According to PBEsol, a neutral Te-on-Cd antisite defect (site 3 of 3) in monoclinic Cd3PbSe2Te2 (space group No. 6) (supercell size: 32 atoms, reference: pure elements) has a defect formation enthalpy ΔHf of 1.77 eV.